Computed values

When tetragonal Ag2AlInSe4 (space group I-4, tetragonal) is calculated with r²SCAN, the high-frequency dielectric constant ε∞ (r2SCAN) is 6.99.

We ran r²SCAN on monoclinic BaI2O6 (space group C2/c, monoclinic) and found that its atomic volume is 18.7 A^3/atom.

We ran r²SCAN on tetragonal As2Ga2GeLi4 (space group I-4m2, tetragonal) and found that its atomic volume is 17.7 A^3/atom.

We ran r²SCAN on monoclinic InO6Pb2Ta (space group P2_1/c, monoclinic) and found that its D_calc is 9.64 g/cc, its energy relative to competing phases is 29 meV per atom and its E_coh is 5.38 eV atom⁻¹.

We ran r²SCAN on orthorhombic AgCuF3 (space group Pnma, orthorhombic) and found that its magnetization M is 0.00 μB/atom.

We ran PBE on hexagonal B4MnRe (space group P-6m2, hexagonal) and found that its magnetization M is 0.00 μB/atom.

We ran PBE linear response on CaCu5-type Co5Th (transition: Curie) and found that its θCW (linear response) is 1196 K, its linear-response magnon bandwidth W is 667 meV and its linear-response spin-wave stiffness constant is 544 meV Å².

When monoclinic La2LiO6Os (space group C2/m, monoclinic) is calculated with HSE06, the calculated minimum direct energy gap is 2.60 eV and the D_calc is 7.74 g/cc.

When monoclinic CsCuSe3Th (space group P2_1/m, monoclinic) is calculated with r²SCAN, the D_calc is 5.67 g/cc and the E_coh is 4.55 eV atom⁻¹.

We ran HSE06 on monoclinic Cl2NTa (space group P2_1/m, monoclinic) and found that its calculated minimum direct energy gap is 3.19 eV.

When tetragonal BH3Li6N2 (space group I4/mmm, tetragonal) is calculated with r²SCAN, the bulk modulus K is 42 GPa.

We ran r2SCAN+rVV10 on tetragonal Fe2LiNaSe4 (space group I-4, tetragonal) and found that its atomic volume is 24.4 A^3/atom.

We ran r²SCAN on orthorhombic GeLiMn2 (space group Cmcm, orthorhombic) and found that its D_calc is 5.50 g/cc, its E_coh is 3.20 eV atom⁻¹ and its total density of states (TDOS) at EF is 0.29 per eV per atom.

When hexagonal AlAsCl7Li (space group P6_3mc, hexagonal) is calculated with r2SCAN+D4, the atomic volume is 27.9 A^3/atom.

When cubic KMoO6W (space group F-43m, cubic) is calculated with PBE, the E_f is -2.08 eV atom⁻¹.

We ran r²SCAN on TaMn2 (space group P63/mmc) and found that its D_calc is 11.30 g/cc, its energy relative to competing phases is -8 meV per atom, its E_coh is 4.90 eV atom⁻¹ and its total density of states (TDOS) at EF is 0.78 per eV per atom.

We ran PBE on tetragonal CoLaSb2 (space group P4/nmm, tetragonal) and found that its highest magnetic moment on any atom is 0.90 Bohr magnetons, its Js is 0.00 T, its absolute value of the spin polarization at EF is 0.0 % and its energy of the lowest non-ferromagnetic order relative to the ferromagnetic state is -1 meV per magnetic atom.

We ran HSE06 on tetragonal AuF6LiTl2 (space group I4/mmm, tetragonal) and found that its calculated minimum direct energy gap is 2.89 eV, its D_calc is 7.38 g/cc and its energy relative to competing phases is 179 meV per atom.

When Bi2Ge2Po2Te3 (space group P3m1) is calculated with r2SCAN+D4, the energy of exfoliation is 18.9 meV/Å².

When triclinic Ge3Mn5N8 (space group P1, triclinic) is calculated with r²SCAN, the D_calc is 5.36 g/cc, the energy relative to competing phases is 72 meV per atom and the E_coh is 4.51 eV atom⁻¹.

When monoclinic AlCl6Fr3 (space group P2_1/c, monoclinic) is calculated with r2SCAN+rVV10, the atomic volume is 34.3 A^3/atom.

We ran PBEsol, on the structure from r2SCAN+rVV10, of the electrons alone on CoPS (space group Pca21) and found that its PBEsol refractive index is 4.520 and its PBEsol-calculated refractive-index anisotropy Δn is 0.009.

When hexagonal CoN2W (space group P6_3/mmc, hexagonal) is calculated with PBE, the E_f is -0.12 eV atom⁻¹.

We ran r²SCAN on monoclinic Ag2CsF5 (space group C2/c, monoclinic) and found that its D_calc is 4.97 g/cc, its energy relative to competing phases is 34 meV per atom and its E_coh is 3.12 eV atom⁻¹.

When scheelite SrWO4 (space group I41/a) is calculated with r2SCAN+U, the D_calc is 6.33 g/cc and the energy relative to competing phases is -115 meV per atom. In experiments on it, the density is 6.35 g/cm³ (scheelite, calculated from X-ray cell).

When tetragonal AlCo2U2 (space group P4/mbm, tetragonal) is calculated with r²SCAN, the D_calc is 12.01 g/cc, the energy relative to competing phases is 117 meV per atom, the E_coh is 4.94 eV atom⁻¹ and the total density of states (TDOS) at EF is 0.82 per eV per atom. Measurements on it find a density of 11.85 g/cm³ (U3Si2 type, X-ray density).

When orthorhombic CKN (space group Pmmn, orthorhombic) is calculated with r²SCAN, the E_f is -0.38 eV atom⁻¹. In the lab, CKN (Fm-3m) shows a formation enthalpy of -0.3888 eV/atom (298 K).

When monoclinic AuPtSe3 (space group P2/m, monoclinic) is calculated with r2SCAN+rVV10, the magnetization M is 0.00 μB/atom.

We ran r²SCAN on monoclinic Cs4O7V2 (space group C2/m, monoclinic) and found that its D_calc is 4.37 g/cc and its E_coh is 4.93 eV atom⁻¹.

We ran r2SCAN linear response on monoclinic CoF4Li (space group P2_1/c, monoclinic) and found that its linear-response magnon bandwidth W is 38 meV.

We ran r²SCAN on cubic Laves phase Co2Ta and found that its D_calc is 12.89 g/cc, its energy relative to competing phases is 34 meV per atom, its E_coh is 5.91 eV atom⁻¹ and its total density of states (TDOS) at EF is 0.68 per eV per atom. Measurements on Co2Ta (α, MgZn2 type, P63/mmc) find a density of 12.73 g/cm³ (X-ray density, X-ray diffraction).

When hexagonal F6LuTm (space group P-6, hexagonal) is calculated with HSE06 (remark: 4f levels left out), the calculated minimum direct energy gap is 10.36 eV.